Calculated properties

Ge₂SiSn₂ [P1, No. 1], neutral V_{Si} defect (next to 3 Ge and 1 Sn), 30-atom cell, from the pure elements / DFT (LDA) / formation energy E_f: 0.95 eV
La₂N₃Ru [Immm, No. 71], neutral V_{N} defect (next to 2 Ru), 30-atom cell, from the pure elements / PET-OMAD-S (machine-learned potential) / formation energy E_f: 0.07 eV
CuHf₄Ir₃ [Pmm2, No. 25], neutral V_{Hf} defect (next to 2 Hf and 7 Ir), 32-atom cell, from the pure elements / DFT-PBEsol / formation energy E_f: 4.22 eV
GeSeSnTe [Pm, No. 6], neutral V_{Te} defect, 32-atom cell, from the pure elements / optB88-vdW / formation energy E_f: 1.76 eV